First-principles data

Formula & Space group & Case & Theory & Result \\
\hline
hafnium nickel antimonide (Hf$_3$Ni$_3$Sb$_4$) & I$\bar{4}$3d, cubic & compare: mixture & PBE & DFT-PBE atomic volume 18.86 Å³/atom; formation energy ΔE$_f$ at the Perdew–Burke–Ernzerhof level -0.557 eV atom⁻¹ \\
LiAlS4 & P21/c & compare: mixture & PBE & DFT-PBE atomic volume 17.20 Å³/atom; formation energy ΔE$_f$ at the Perdew–Burke–Ernzerhof level -0.741 eV atom⁻¹ \\
rhodium arsenide (Rh$_4$As) & Cmmm, orthorhombic & compare: mixture & PBE & DFT-PBE atomic volume 15.22 Å³/atom; formation energy ΔE$_f$ at the Perdew–Burke–Ernzerhof level -0.090 eV atom⁻¹; highest PBE-calculated magnetic moment on any atom 0.00 μ_B \\
Be$_2$SiS$_4$ & I$\bar{4}$2m, tetragonal & compare: mixture & PBE & DFT-PBE atomic volume 17.27 Å³/atom; formation energy ΔE$_f$ at the Perdew–Burke–Ernzerhof level -0.844 eV atom⁻¹ \\
NaCaScF6 & P3 & compare: mixture & PBE & DFT-PBE atomic volume 11.70 Å³/atom; formation energy ΔE$_f$ at the Perdew–Burke–Ernzerhof level -3.613 eV atom⁻¹ \\
Lu-Mg-Ga compound LuMg$_2$Ga$_2$ & I4/mmm, tetragonal & compare: mixture & PBE & DFT-PBE atomic volume 21.04 Å³/atom; formation energy ΔE$_f$ at the Perdew–Burke–Ernzerhof level -0.295 eV atom⁻¹ \\
MgAg4 & I4/m & compare: elements & PBE & DFT-PBE atomic volume 17.96 Å³/atom; formation energy ΔE$_f$ at the Perdew–Burke–Ernzerhof level -0.137 eV atom⁻¹ \\
sodium palladium hydride (NaPd$_3$H) & Pm$\bar{3}$m, cubic & compare: mixture & PBE & DFT-PBE atomic volume 13.54 Å³/atom; formation energy ΔE$_f$ at the Perdew–Burke–Ernzerhof level -0.114 eV atom⁻¹ \\